Calculated properties

[DFT (PBEsol)] hexagonal magnesium silicide Mg2Si(10-10) [P-62m], t_film = 12.2 Å: density of electronic states g(E) within roughly 0.2 eV on either side of the Fermi level = 0.287 states/eV per atom
[BLYP] V2CoNi2Si4 [P3m1]: density of electronic states g(E) within roughly 0.2 eV on either side of the Fermi level = 0.560 states/eV per atom, spin polarization near the Fermi level = 54.09 %, highest spin moment of any atom = 0.681 Bohr magnetons
[SOGGA] LaAu2ZnAl intermetallic, (100) slab, thickness ~8 Å, Ge replacing the outermost Al atoms: density of electronic states g(E) within roughly 0.2 eV on either side of the Fermi level = 0.583 states/eV per atom
[r2SCAN+SOC] Au2In2Bi [Cmc21]: density of electronic states g(E) within roughly 0.2 eV on either side of the Fermi level = 0.347 states/eV per atom
[HSE06 hybrid DFT] tetragonal Mn2Fe5Al intermetallic [I4/mmm], (100) face, t_film = 9.7 Å (remark: doubtful: the run may have ended in a false, metastable or unconverged electronic or spin state): density of electronic states g(E) within roughly 0.2 eV on either side of the Fermi level = 0.356 states/eV per atom, spin polarization near the Fermi level = -23.15 %
[DFT (PBEsol)] Ni2InGa2 intermetallic, (10-10) slab, about 11 Å thick, orientation given in the ordered crystal's axes, with lead in place of the outermost gallium: density of electronic states g(E) within roughly 0.2 eV on either side of the Fermi level = 0.550 states/eV per atom
[r2SCAN meta-GGA] Sc2ZnGa intermetallic, (110) slab, thickness ~9 Å, Au replacing the outermost Ga atoms: density of electronic states g(E) within roughly 0.2 eV on either side of the Fermi level = 0.711 states/eV per atom
[optPBE-vdW] LaPdIn [P-62m], (10-10) surface, 19.7 Å film: density of electronic states g(E) within roughly 0.2 eV on either side of the Fermi level = 0.826 states/eV per atom
[DFT (PBEsol)] orthorhombic lanthanum iron aluminum oxide LaFe2AlO6(100) [Imm2], t_film = 5.6 Å: density of electronic states g(E) within roughly 0.2 eV on either side of the Fermi level = 0.467 states/eV per atom, spin polarization near the Fermi level = -51.16 %, highest spin moment of any atom = 2.549 Bohr magnetons
[HSE06 hybrid DFT] TaNb8 [I4/mmm], (100) surface, 9.8 Å film: density of electronic states g(E) within roughly 0.2 eV on either side of the Fermi level = 0.640 states/eV per atom
[BLYP] tetragonal Mg4La5Al intermetallic [P4/mmm], (110) face, t_film = 8.2 Å: density of electronic states g(E) within roughly 0.2 eV on either side of the Fermi level = 1.008 states/eV per atom
[rMS-RPBEl] monoclinic Pt7Sn3 intermetallic [C2/m]: density of electronic states g(E) within roughly 0.2 eV on either side of the Fermi level = 0.251 states/eV per atom
[DFT (PBEsol)] Ag3Cu4 [Cm], (010) surface, 5.5 Å film: density of electronic states g(E) within roughly 0.2 eV on either side of the Fermi level = 0.400 states/eV per atom
[r2SCAN+SOC] orthorhombic plutonium cobalt carbide PuCoC2(010) [Amm2], t_film = 4.5 Å (remark: doubtful): density of electronic states g(E) within roughly 0.2 eV on either side of the Fermi level = 0.748 states/eV per atom, highest spin moment of any atom = 4.921 Bohr magnetons, maximum absolute local orbital moment = 1.449 Bohr magnetons
[vdW-DF3-opt1] tetragonal Zr8Cu intermetallic [I4/mmm]: density of electronic states g(E) within roughly 0.2 eV on either side of the Fermi level = 1.341 states/eV per atom
[DFT (PBEsol)] cubic scandium indium oxide Sc6In2O [Fm-3m]: density of electronic states g(E) within roughly 0.2 eV on either side of the Fermi level = 1.025 states/eV per atom, G_Hill = 46.56 GPa, VRH Young's modulus = 117.6 GPa, elastic tensor component C11 = 127.1 GPa, elastic tensor component C12 = 60.32 GPa, elastic tensor component C44 = 58.18 GPa
[DFT-LDA] NbTe2 [P63/mmc], sheet, 1 layer: density of electronic states g(E) within roughly 0.2 eV on either side of the Fermi level = 0.764 states/eV per atom
[BEEF-vdW] tetragonal Sc5As4Se(110) [I4/m], t_film = 12.1 Å: density of electronic states g(E) within roughly 0.2 eV on either side of the Fermi level = 0.238 states/eV per atom
[DFT (PBEsol)] cubic aluminum sulfide Al5S8(001) [F-43m], t_film = 9.8 Å: density of electronic states g(E) within roughly 0.2 eV on either side of the Fermi level = 0.311 states/eV per atom
[DFT (PBEsol)] tetragonal Y2TeSe(110) [P4mm], t_film = 5.8 Å: density of electronic states g(E) within roughly 0.2 eV on either side of the Fermi level = 0.495 states/eV per atom
[HSEsol+SOC] VMo4 [C2/m], (010) surface, 4.4 Å film: density of electronic states g(E) within roughly 0.2 eV on either side of the Fermi level = 0.815 states/eV per atom
[HSE06 hybrid DFT] Ti2MoAl3 intermetallic, (100) slab, about 8 Å thick, orientation given in the ordered crystal's axes, with germanium in place of the outermost aluminum: density of electronic states g(E) within roughly 0.2 eV on either side of the Fermi level = 0.402 states/eV per atom
[HSE06 hybrid DFT] tetragonal silver copper antimonide AgCuSb(100) [P4/nmm], t_film = 12.5 Å: density of electronic states g(E) within roughly 0.2 eV on either side of the Fermi level = 0.281 states/eV per atom
[DFT (PBEsol)] cubic MoMn2Ga intermetallic [Fm-3m]: density of electronic states g(E) within roughly 0.2 eV on either side of the Fermi level = 0.812 states/eV per atom, avg. Fermi velocity v_F = 2.300 10⁵ m/s, spin polarization near the Fermi level = -72.94 %, G_Hill = 103.7 GPa, VRH Young's modulus = 273.4 GPa, elastic tensor component C11 = 348.4 GPa
[HSE06 hybrid DFT] orthorhombic Ag3Sn intermetallic [Imm2], (100) face, t_film = 6.3 Å: density of electronic states g(E) within roughly 0.2 eV on either side of the Fermi level = 0.238 states/eV per atom
[HSE12s] monoclinic tantalum niobium carbide Ta3NbC(110) [C2/m], t_film = 12.5 Å: density of electronic states g(E) within roughly 0.2 eV on either side of the Fermi level = 0.628 states/eV per atom
[SOGGA] hexagonal scandium zinc silicide Sc3Zn4Si2 [P-62m]: density of electronic states g(E) within roughly 0.2 eV on either side of the Fermi level = 0.365 states/eV per atom
[r2SCAN meta-GGA] monoclinic chromium arsenide CrAs2(100) [C2/m], t_film = 15.3 Å: density of electronic states g(E) within roughly 0.2 eV on either side of the Fermi level = 0.497 states/eV per atom, spin polarization near the Fermi level = 10.23 %, highest spin moment of any atom = 2.609 Bohr magnetons
[DFT (PBEsol)] tetragonal TaNbMoMn intermetallic [P4mm], (110) face, t_film = 8.8 Å: density of electronic states g(E) within roughly 0.2 eV on either side of the Fermi level = 0.939 states/eV per atom
[DFT (PBEsol)] Sc6Cu5Zn [Cmmm], (010) surface, 6.8 Å film (remark: doubtful): density of electronic states g(E) within roughly 0.2 eV on either side of the Fermi level = 0.964 states/eV per atom
[DFT (PBEsol)] rhombohedral IrCo2NiGa4 intermetallic [R-3m]: density of electronic states g(E) within roughly 0.2 eV on either side of the Fermi level = 0.495 states/eV per atom, spin polarization near the Fermi level = -26.02 %, G_Hill = 62.19 GPa, VRH Young's modulus = 169.0 GPa, elastic tensor component C11 = 309.0 GPa, elastic tensor component C12 = 150.8 GPa
[DFT-LDA] monoclinic Y5TeSe5(010) [C2/m], t_film = 8.6 Å: density of electronic states g(E) within roughly 0.2 eV on either side of the Fermi level = 0.379 states/eV per atom